Relaxed structures from a DFT study of B on C's site at the C core of the 90° Shockley partial in SiC (F-43m)

They can include metastable forms and reference structures, such as a clean host or a free molecule. Learned potentials proposed many of the starting structures, and made any amorphous part.

The defect in the perfect supercell (BC287Si288, charge +1, net moment 2 μB), relaxed in r2SCAN:
576
Lattice="16.0065 -15.0911 0 16.0065 15.0911 0 0 0 12.3218" pbc="T T T"
C 16.007 -13.204 -0.001
Si 17.787 -12.575 0
C 12.449 -10.689 0
C 17.785 -10.69 0
Si 14.228 -10.06 0
Si 19.563 -10.062 0.001
C 8.892 -8.174 -0.001
C 14.228 -8.175 0
C 19.562 -8.175 0.001
Si 10.671 -7.545 0
Si 16.006 -7.546 0
Si 21.339 -7.547 0.003
C 10.671 -5.659 0
C 16.005 -5.66 0
C 21.338 -5.66 0.002
Si 7.115 -5.03 -0.001
Si 12.449 -5.031 0
Si 17.783 -5.031 0.001
Si 23.114 -5.027 0.009
C 7.115 -3.144 -0.001
C 12.449 -3.144 0
C 17.782 -3.144 0.002
C 23.081 -3.142 0.028
C 28.467 -3.148 0.007
Si 8.893 -2.516 0
Si 14.227 -2.516 0.001
Si 19.557 -2.515 0.005
C 3.558 -0.629 -0.001
C 8.892 -0.629 0
C 14.227 -0.63 0.001
C 19.561 -0.629 0.003
C 24.884 -0.599 0.023
Si 0.006 0.003 -0.001
Si 5.337 -0.001 -0.001
Si 10.671 -0.002 0
Si 16.005 -0.001 0.001
Si 21.338 0.002 0.006
Si 26.672 0 0.005
C 5.335 1.886 0
C 10.671 1.886 0
C 16.006 1.886 0.001
C 21.341 1.888 0.002
C 26.677 1.888 0
Si 7.114 2.512 0
Si 12.45 2.511 0
Si 17.784 2.515 0.001
Si 23.117 2.519 0.003
Si 28.456 2.517 0.001
C 7.114 4.401 0
C 12.45 4.4 0
C 17.785 4.401 0
C 23.119 4.404 0.001
Si 8.892 5.023 0.001
Si 14.23 5.028 -0.001
Si 19.563 5.031 0
Si 24.898 5.032 0
C 8.892 6.915 0.001
C 19.564 6.917 -0.001
Si 10.674 7.525 0.002
Si 21.342 7.546 -0.001
C 10.679 9.421 0.012
C 21.343 9.432 -0.001
Si 24.857 -2.496 0.062
Si 15.118 -12.575 1.54
C 15.117 -10.69 1.54
C 20.453 -10.69 1.54
Si 11.56 -10.059 1.54
Si 16.895 -10.061 1.54
C 11.56 -8.174 1.54
C 16.895 -8.175 1.54
C 22.231 -8.175 1.541
Si 8.003 -7.545 1.54
Si 13.338 -7.545 1.54
Si 18.672 -7.546 1.541
C 8.004 -5.659 1.539
C 13.338 -5.66 1.54
C 18.671 -5.66 1.542
C 24.008 -5.659 1.542
Si 9.782 -5.031 1.54
Si 15.116 -5.031 1.541
Si 20.447 -5.03 1.544
Si 25.783 -5.028 1.546
C 4.448 -3.144 1.539
C 9.782 -3.144 1.54
C 15.115 -3.145 1.541
Si 6.226 -2.516 1.539
Si 11.56 -2.516 1.54
Si 16.892 -2.515 1.542
Si 27.561 -2.513 1.542
C 0.89 -0.629 1.539
C 6.225 -0.629 1.54
C 11.56 -0.629 1.54
C 16.894 -0.629 1.542
C 22.223 -0.625 1.55
C 27.565 -0.629 1.54
Si 2.671 0.001 1.54
Si 8.004 -0.002 1.54
Si 13.338 -0.002 1.54
Si 18.671 0.001 1.543
Si 29.345 0.001 1.54
C 2.668 1.886 1.54
C 8.003 1.886 1.54
C 13.339 1.885 1.54
C 18.673 1.887 1.542
C 24.004 1.898 1.548
C 29.345 1.886 1.539
Si 4.447 2.515 1.54
Si 9.782 2.512 1.541
Si 15.117 2.514 1.54
Si 20.45 2.517 1.542
Si 25.786 2.518 1.542
C 9.782 4.4 1.54
C 15.118 4.401 1.54
C 20.452 4.402 1.541
C 25.788 4.403 1.54
Si 6.224 5.029 1.541
Si 11.561 5.023 1.54
Si 16.896 5.03 1.54
Si 22.23 5.033 1.541
C 11.563 6.912 1.542
C 16.897 6.916 1.539
C 22.231 6.918 1.54
Si 8.001 7.544 1.543
Si 13.343 7.542 1.539
Si 18.675 7.545 1.539
C 13.342 9.43 1.539
C 18.676 9.432 1.538
Si 15.122 10.058 1.538
Si 20.454 10.061 1.539
C 15.121 11.946 1.54
Si 16.903 12.577 1.538
C 20.436 -3.144 1.551
C 25.784 -3.143 1.58
Si 22.207 -2.511 1.558
Si 23.997 0.016 1.556
C 16.007 -13.205 3.079
Si 17.786 -12.576 3.08
C 12.449 -10.69 3.08
C 17.785 -10.69 3.08
Si 14.228 -10.06 3.08
Si 19.563 -10.061 3.081
C 8.892 -8.173 3.08
C 14.227 -8.175 3.08
C 19.563 -8.175 3.081
Si 10.671 -7.545 3.08
Si 16.005 -7.546 3.081
Si 21.34 -7.546 3.081
C 10.671 -5.659 3.08
C 16.005 -5.66 3.081
C 21.34 -5.659 3.082
Si 7.115 -5.03 3.08
Si 12.449 -5.031 3.08
Si 17.781 -5.031 3.082
Si 23.116 -5.029 3.084
C 7.115 -3.144 3.079
C 12.449 -3.144 3.081
C 17.778 -3.144 3.085
C 23.113 -3.142 3.09
C 28.458 -3.145 3.077
Si 3.56 -2.515 3.079
Si 8.893 -2.516 3.08
Si 14.226 -2.516 3.081
Si 19.552 -2.514 3.087
Si 24.891 -2.511 3.098
C 3.558 -0.629 3.079
C 8.893 -0.629 3.08
C 14.227 -0.63 3.081
C 19.558 -0.628 3.086
C 24.894 -0.625 3.088
C 30.235 -0.629 3.078
Si 0.002 0.001 3.08
Si 5.337 0 3.08
Si 10.671 -0.002 3.08
Si 16.005 0 3.082
Si 21.334 0.005 3.086
Si 26.675 0.002 3.081
C 5.336 1.886 3.08
C 10.671 1.885 3.08
C 16.006 1.886 3.081
C 21.339 1.89 3.085
C 26.676 1.887 3.08
Si 7.114 2.514 3.081
Si 12.45 2.512 3.08
Si 17.783 2.516 3.081
Si 23.115 2.524 3.085
Si 28.456 2.516 3.08
C 7.114 4.401 3.08
C 12.451 4.399 3.08
C 17.785 4.401 3.08
C 23.118 4.407 3.083
Si 8.892 5.028 3.081
Si 14.23 5.028 3.08
Si 19.563 5.031 3.081
Si 24.898 5.033 3.081
C 8.893 6.916 3.08
C 14.23 6.915 3.079
C 19.564 6.917 3.08
Si 10.671 7.542 3.081
Si 16.009 7.544 3.079
Si 21.342 7.547 3.08
C 10.673 9.43 3.08
C 16.009 9.431 3.078
C 21.343 9.432 3.079
Si 12.451 10.06 3.078
Si 17.788 10.06 3.078
C 17.787 11.947 3.078
Si 14.23 12.577 3.078
Si 15.118 -12.575 4.62
C 15.117 -10.69 4.62
C 20.453 -10.69 4.62
Si 11.56 -10.059 4.62
Si 16.896 -10.061 4.62
C 11.56 -8.174 4.62
C 16.895 -8.175 4.621
C 22.231 -8.174 4.621
Si 8.003 -7.544 4.62
Si 13.338 -7.545 4.62
Si 18.673 -7.546 4.621
C 8.003 -5.659 4.62
C 13.338 -5.66 4.621
C 18.672 -5.659 4.622
C 24.01 -5.659 4.621
Si 9.782 -5.03 4.62
Si 15.115 -5.031 4.621
Si 20.449 -5.031 4.622
Si 25.788 -5.032 4.619
C 4.448 -3.144 4.619
C 9.782 -3.144 4.62
C 15.114 -3.145 4.622
C 20.448 -3.143 4.625
C 25.789 -3.145 4.624
Si 6.227 -2.515 4.619
Si 11.56 -2.516 4.621
Si 16.89 -2.515 4.623
Si 22.223 -2.513 4.624
Si 27.568 -2.515 4.617
C 0.891 -0.629 4.619
C 6.226 -0.629 4.62
C 11.56 -0.63 4.621
C 16.893 -0.629 4.623
C 22.228 -0.627 4.626
C 27.567 -0.629 4.619
Si 2.67 0 4.619
Si 8.004 -0.001 4.62
Si 13.338 -0.002 4.621
Si 18.669 0.002 4.623
Si 24.004 0.007 4.622
Si 29.346 0.001 4.619
C 2.668 1.886 4.62
C 8.004 1.886 4.62
C 13.339 1.885 4.62
C 18.672 1.888 4.623
C 24.007 1.891 4.624
C 29.345 1.886 4.62
Si 4.447 2.515 4.62
Si 9.782 2.513 4.62
Si 15.117 2.514 4.621
Si 20.448 2.519 4.623
Si 25.787 2.518 4.62
C 9.782 4.4 4.62
C 15.118 4.4 4.62
C 20.451 4.404 4.622
C 25.788 4.403 4.62
Si 6.224 5.029 4.62
Si 11.561 5.027 4.62
Si 16.896 5.03 4.62
Si 22.229 5.035 4.622
C 11.562 6.914 4.619
C 16.897 6.916 4.619
C 22.231 6.919 4.621
Si 8.002 7.544 4.62
Si 13.341 7.543 4.618
Si 18.676 7.545 4.62
C 13.341 9.43 4.617
C 18.676 9.432 4.619
Si 15.121 10.06 4.617
Si 20.455 10.061 4.619
C 15.121 11.946 4.616
Si 16.9 12.576 4.618
Si 24.896 -2.512 6.145
C 16.007 -13.205 6.16
Si 17.786 -12.575 6.16
C 12.449 -10.689 6.16
C 17.785 -10.69 6.16
Si 14.228 -10.06 6.16
Si 19.563 -10.061 6.16
C 8.892 -8.173 6.161
C 14.228 -8.175 6.161
C 19.563 -8.174 6.161
Si 10.671 -7.545 6.16
Si 16.006 -7.546 6.161
Si 21.34 -7.547 6.16
C 10.671 -5.659 6.161
C 16.005 -5.66 6.161
C 21.341 -5.659 6.162
Si 7.115 -5.03 6.16
Si 12.449 -5.031 6.161
Si 17.782 -5.031 6.161
Si 23.118 -5.032 6.159
C 7.114 -3.144 6.16
C 12.448 -3.145 6.161
C 17.782 -3.144 6.163
C 23.119 -3.143 6.164
C 28.462 -3.146 6.153
Si 3.561 -2.515 6.158
Si 8.893 -2.516 6.16
Si 14.226 -2.516 6.162
Si 19.557 -2.513 6.161
C 3.559 -0.629 6.159
C 8.893 -0.629 6.161
C 14.227 -0.63 6.162
C 19.56 -0.628 6.164
C 24.898 -0.627 6.162
C 30.237 -0.629 6.158
Si 0.003 0.001 6.158
Si 5.337 0 6.16
Si 10.671 -0.002 6.161
Si 16.004 0 6.163
Si 21.335 0.005 6.161
Si 26.678 0.003 6.157
C 5.336 1.886 6.16
C 10.671 1.885 6.16
C 16.006 1.886 6.162
C 21.34 1.889 6.163
C 26.677 1.887 6.16
Si 7.114 2.514 6.16
Si 12.45 2.511 6.16
Si 17.783 2.516 6.162
Si 23.116 2.521 6.16
Si 28.457 2.517 6.159
C 7.114 4.401 6.16
C 12.451 4.398 6.159
C 17.785 4.402 6.161
C 23.119 4.405 6.162
Si 8.893 5.028 6.159
Si 14.23 5.028 6.159
Si 19.562 5.032 6.162
Si 24.898 5.033 6.16
C 8.894 6.916 6.16
C 14.23 6.914 6.157
C 19.564 6.918 6.16
Si 10.673 7.541 6.157
Si 16.009 7.544 6.158
Si 21.342 7.547 6.161
C 10.675 9.428 6.156
C 16.01 9.431 6.157
C 21.343 9.433 6.16
Si 12.453 10.059 6.156
Si 17.789 10.06 6.158
C 17.79 11.947 6.156
Si 14.234 12.576 6.154
Si 15.119 -12.574 7.699
C 15.118 -10.689 7.7
C 20.453 -10.69 7.701
Si 11.561 -10.059 7.7
Si 16.896 -10.06 7.7
C 11.56 -8.174 7.701
C 16.896 -8.174 7.701
C 22.231 -8.175 7.701
Si 8.003 -7.545 7.701
Si 13.339 -7.545 7.701
Si 18.673 -7.546 7.701
C 8.003 -5.659 7.701
C 13.338 -5.659 7.701
C 18.673 -5.659 7.702
C 24.011 -5.66 7.7
Si 9.782 -5.031 7.701
Si 15.116 -5.03 7.701
Si 20.449 -5.032 7.701
Si 25.789 -5.037 7.691
C 4.448 -3.144 7.699
C 9.781 -3.144 7.701
C 15.116 -3.144 7.702
C 20.447 -3.144 7.704
C 25.794 -3.146 7.674
Si 6.226 -2.515 7.7
Si 11.559 -2.516 7.701
Si 16.892 -2.515 7.703
Si 22.22 -2.51 7.691
Si 27.576 -2.512 7.688
C 0.892 -0.629 7.698
C 6.225 -0.629 7.7
C 11.56 -0.63 7.701
C 16.894 -0.629 7.703
C 22.229 -0.627 7.704
C 27.569 -0.629 7.698
Si 2.671 0.001 7.699
Si 8.004 -0.002 7.7
Si 13.338 -0.002 7.702
Si 18.671 0.001 7.704
Si 24.001 0.011 7.689
Si 29.349 0.003 7.696
C 2.669 1.887 7.7
C 8.003 1.886 7.701
C 13.339 1.885 7.701
C 18.673 1.887 7.703
C 24.008 1.893 7.702
C 29.346 1.887 7.7
Si 4.447 2.515 7.7
Si 9.782 2.512 7.7
Si 15.117 2.514 7.702
Si 20.45 2.517 7.704
Si 25.788 2.52 7.699
C 9.783 4.4 7.7
C 15.118 4.401 7.7
C 20.452 4.403 7.702
C 25.788 4.404 7.701
Si 6.224 5.029 7.7
Si 11.563 5.022 7.698
Si 16.896 5.03 7.701
Si 22.23 5.033 7.702
C 11.565 6.908 7.694
C 16.896 6.916 7.7
C 22.231 6.918 7.701
Si 8.002 7.542 7.698
Si 13.344 7.541 7.696
Si 18.675 7.546 7.7
C 13.345 9.428 7.694
C 18.675 9.432 7.699
Si 15.124 10.059 7.695
Si 20.454 10.061 7.7
C 15.13 11.946 7.691
Si 16.906 12.577 7.695
C 16.008 -13.204 9.24
Si 17.788 -12.575 9.24
C 12.45 -10.688 9.241
C 17.785 -10.689 9.241
Si 14.229 -10.059 9.24
Si 19.564 -10.061 9.24
C 8.892 -8.174 9.241
C 14.228 -8.174 9.241
C 19.563 -8.175 9.241
Si 10.671 -7.545 9.241
Si 16.006 -7.545 9.241
Si 21.34 -7.548 9.24
C 10.671 -5.659 9.241
C 16.006 -5.659 9.242
C 21.34 -5.66 9.242
Si 7.115 -5.03 9.241
Si 12.449 -5.031 9.241
Si 17.783 -5.03 9.242
Si 23.117 -5.035 9.236
C 7.114 -3.144 9.241
C 12.449 -3.145 9.242
C 17.783 -3.144 9.243
C 23.107 -3.146 9.242
C 28.486 -3.147 9.217
Si 3.561 -2.515 9.24
Si 8.893 -2.516 9.241
Si 14.227 -2.516 9.242
Si 19.559 -2.514 9.245
Si 24.88 -2.495 9.167
C 3.558 -0.629 9.24
C 8.892 -0.629 9.241
C 14.227 -0.63 9.242
C 19.562 -0.628 9.244
C 24.897 -0.61 9.238
C 30.239 -0.629 9.237
Si 0.008 0.003 9.238
Si 5.337 -0.001 9.24
Si 10.671 -0.002 9.241
Si 16.005 0 9.243
Si 21.338 0.003 9.246
Si 26.682 0.006 9.233
C 5.336 1.886 9.241
C 10.671 1.886 9.241
C 16.006 1.886 9.242
C 21.341 1.887 9.243
C 26.678 1.891 9.24
Si 7.114 2.512 9.24
Si 12.45 2.511 9.241
Si 17.784 2.515 9.243
Si 23.117 2.518 9.243
Si 28.458 2.519 9.239
C 7.114 4.401 9.241
C 12.451 4.399 9.24
C 17.785 4.402 9.242
C 23.12 4.403 9.242
Si 8.893 5.023 9.239
Si 14.23 5.028 9.24
Si 19.563 5.031 9.242
Si 24.898 5.032 9.241
C 8.894 6.915 9.24
C 14.229 6.915 9.239
C 19.564 6.917 9.241
Si 10.678 7.524 9.231
Si 16.009 7.544 9.239
Si 21.342 7.547 9.241
C 10.683 9.412 9.224
C 16.009 9.431 9.238
C 21.342 9.432 9.24
Si 12.462 10.053 9.233
Si 17.788 10.06 9.239
C 17.788 11.947 9.239
Si 14.254 12.577 9.227
Si 15.123 -12.573 10.78
C 15.118 -10.688 10.781
C 20.452 -10.69 10.781
Si 11.56 -10.06 10.781
Si 16.897 -10.06 10.781
C 11.56 -8.174 10.781
C 16.895 -8.174 10.782
C 22.227 -8.177 10.782
Si 8.003 -7.545 10.781
Si 13.339 -7.546 10.781
Si 18.674 -7.546 10.782
C 8.003 -5.659 10.781
C 13.338 -5.66 10.782
C 18.673 -5.659 10.783
C 23.997 -5.668 10.783
Si 25.798 -5.11 10.768
Si 9.782 -5.031 10.781
Si 15.116 -5.031 10.782
Si 20.451 -5.03 10.784
C 4.448 -3.144 10.78
C 9.782 -3.144 10.781
C 15.116 -3.145 10.782
C 20.449 -3.144 10.784
B 25.772 -3.127 10.815
Si 6.226 -2.516 10.781
Si 11.56 -2.516 10.782
Si 16.893 -2.515 10.783
Si 22.226 -2.512 10.792
Si 27.645 -2.5 10.754
C 0.89 -0.629 10.78
C 6.225 -0.629 10.781
C 11.56 -0.629 10.782
C 16.895 -0.629 10.783
C 22.23 -0.628 10.786
C 27.572 -0.612 10.779
Si 2.671 0.001 10.78
Si 8.004 -0.002 10.781
Si 13.338 -0.002 10.782
Si 18.672 0.001 10.784
Si 24.004 0.002 10.79
Si 29.363 0.009 10.778
C 2.668 1.886 10.781
C 8.003 1.886 10.781
C 13.339 1.885 10.782
C 18.673 1.886 10.783
C 24.008 1.889 10.783
C 29.347 1.891 10.78
Si 4.447 2.514 10.781
Si 9.782 2.511 10.781
Si 15.117 2.514 10.782
Si 20.451 2.517 10.784
Si 25.787 2.516 10.782
C 9.782 4.401 10.781
C 15.118 4.401 10.781
C 20.452 4.402 10.782
C 25.788 4.402 10.781
Si 6.224 5.024 10.781
Si 11.563 5.022 10.78
Si 16.896 5.03 10.781
Si 22.23 5.032 10.782
C 11.562 6.914 10.78
C 16.896 6.916 10.78
C 22.231 6.918 10.781
Si 8 7.527 10.781
Si 13.344 7.541 10.779
Si 18.675 7.545 10.781
C 13.342 9.43 10.778
C 18.675 9.432 10.78
Si 15.123 10.058 10.778
Si 20.454 10.061 10.78
C 15.122 11.947 10.777
Si 16.904 12.576 10.779
Si 3.561 -2.515 12.32
C 30.236 -0.628 12.32
C 14.229 6.915 12.32
Si 16.009 7.544 12.32
C 16.009 9.431 12.32
Si 12.459 10.055 12.319
Si 17.788 10.06 12.32
C 17.787 11.947 12.32
Si 14.247 12.58 12.32
